Computed values

Zr2CoNiBi2 (P-4m2) by GGA-PBEsol (remark: doubtful) => excess enthalpy over a mechanical mixture of F-43m ZrNiBi and F-43m ZrCoBi -0.846 meV/atom